First-principles data

Within PBEsol, RuRhAl$_{2}$ (110) (space group #225) is found to have a specific surface energy of 2.5 J/m².
AuBe$_{2}$ (space group #227) was studied in r2SCAN, where its incompressibility equals 160 GPa.
Within r2SCAN, MoTc$_{2}$Si (112) (space group #131) is found to have a specific surface energy of 2.2 J/m².
CdZn$_{2}$I$_{6}$ (space group #43) was studied in r2SCAN+rVV10, where its incompressibility equals 9 GPa.
Within r2SCAN, Ti4AlSiN2 (space group Pmmn) is found to have an incompressibility of 181 GPa.
Sb$_{5}$Te$_{4}$ (space group #164) was studied in r2SCAN, where its RMS Fermi velocity v$_{F}$,rms equals 6.71 10⁵ m/s, its ħω_p,a equals 4.39 eV, its Drude plasma frequency for E ∥ b equals 4.39 eV and its ω$_{p}$ (E ∥ c) equals 3.06 eV.
MgZn$_{2}$O$_{3}$ (space group #71) was studied in r2SCAN, where its crystal density equals 5.87 g cm⁻³, its decomposition energy (negative if stable) equals 65 meV per atom and its cohesive energy equals 4.21 eV/atom.
Cs$_{2}$Cr$_{2}$Te$_{3}$ (space group #2) was studied in r2SCAN, where its modulus of rigidity equals 5 GPa and its elastic modulus equals 12 GPa.
The (0001) surface of KZnAs (space group P63/mmc) was studied in r2SCAN+rVV10 (remark: may be polar), where its specific surface energy equals 0.9 J/m².
Within Eliashberg theory (on r2SCAN's linear response, with PBEsol's spin-orbit correction), Nb$_{9}$AuIn (space group #107) (spin-orbit: if heavy) is found to have a spread of the SC gap Δ(k) over the FS (r2SCAN, incl. any SOC correction) of 57 % and a product λ⟨ω²⟩ of EPC constant and mean square phonon frequency in r2SCAN, with any SOC correction of 222 meV².
Within r2SCAN+rVV10, Hg6GeTe4S4 (space group F-43m) is found to have a formation energy of -0.2 eV/atom.
Ga$_{3}$Rh$_{5}$O$_{12}$ (space group #146) was studied in r2SCAN, where its formation energy equals -1.3 eV/atom.
CsCu3O2 (space group P-3m1) (temperature: 300) was studied in derived from AMSET without the carriers' screening of phonons (r2SCAN's bands fitted to HSE06's, with spin-orbit coupling), and from the phonons' Boltzmann equation (r2SCAN+U), where its n-type zT_max at 900 K with κ$_{lat}$ extrapolated from 300 K equals 0.96.
rock-salt LaO (space group #225) was studied in r2SCAN, where its crystal density equals 7.50 g cm⁻³ and its Fermi-level density of states equals 0.518 per eV per atom.
Within r2SCAN+U, Cu$_{5}$ZnPt$_{2}$O$_{8}$ (space group #71) is found to have a decomposition energy (negative if stable) of 20 meV per atom.
Within r2SCAN, Li2LaScCd2BiSbAs2 (space group P3m1) is found to have a formation energy of -0.8 eV/atom.
Within r2SCAN, Ir$_{2}$InP (space group #59) is found to have a crystal density of 13.24 g cm⁻³, a decomposition energy (negative if stable) of -43 meV per atom, a cohesive energy of 5.50 eV/atom and a Fermi-level density of states of 0.25 per eV per atom.
Sr$_{3}$YBi$_{3}$ (space group #198) was studied in r2SCAN+rVV10, where its magnetic moment per atom equals 0.0 μB per atom.
Within r2SCAN, ilmenite-type NaNbO$_{3}$ (space group #148) is found to have a magnetic moment per atom of 0.0 μB per atom.
Within G0W0 with spin-orbit coupling, ZnGa$_{2}$SiN$_{4}$ (space group #31) is found to have a theoretical band gap of 4.4 eV.
GeSiB$_{23}$As$_{23}$ (space group #156) was studied in r2SCAN+rVV10, where its modulus of rigidity equals 131 GPa and its elastic modulus equals 300 GPa.
Ag$_{2}$ZnI$_{4}$ (001) (space group #82) was studied in r2SCAN, where its specific surface energy equals 0.1 J/m².
Ca6La6ScGa6Al6Hf6SbO48 (space group P1) was studied in r2SCAN, where its decomposition energy (negative if stable) equals 16 meV per atom.
Within r2SCAN, ErLuH$_{2}$O$_{2}$ (space group #115) is found to have a mean atomic volume of 12 Å³ per atom.
Mg2SnSb2 (space group P-3m1) was studied in r2SCAN+rVV10, where its theoretical E$_{g}$ (direct) equals 0.73 eV.
In the lab, Cu2CdSiS4 (low-temperature, orthorhombic, Pmn21) shows a density of 4.2621 g/cm³ (X-ray density). In the lab, Cu2CdSiS4 (orthorhombic, Pmn21) shows a band gap of 2.45 eV. Within HSE06, Cu2CdSiS4 (space group P-42m) is found to have a theoretical E$_{g}$ (direct) of 2.38 eV, a crystal density of 4.20 g cm⁻³ and a decomposition energy (negative if stable) of 43 meV per atom.
Tl$_{3}$InSb$_{2}$Te$_{2}$Se$_{4}$ (0001) (space group #164) was studied in r2SCAN (remark: may be polar), where its specific surface energy equals 0.4 J/m².
Sc2Si2Se (space group P-6m2) was studied in r2SCAN, where its modulus of rigidity equals 42 GPa and its elastic modulus equals 109 GPa.
Within HSE06+D3, HAsTeO5 (space group P21/c) is found to have a theoretical band gap of 5.0 eV.
CeCdN2 (space group P3m1) was studied in HSE06, where its magnetic moment per atom equals 0.0 μB per atom.
Measurements on MgTe (phase not stated) find a cohesive energy of 2.86 eV per atom (heats of formation). Measurements on MgTe (wurtzite, P63mc) find a density of 3.85 g/cm³. Within r2SCAN, MgTe (space group #216) is found to have a crystal density of 3.73 g cm⁻³, a decomposition energy (negative if stable) of -525 meV per atom and a cohesive energy of 3.05 eV/atom.
Within r2SCAN, BaW$_{6}$Br$_{3}$Cl$_{11}$ (space group #159) is found to have a magnetic moment per atom of 0.0 μB per atom.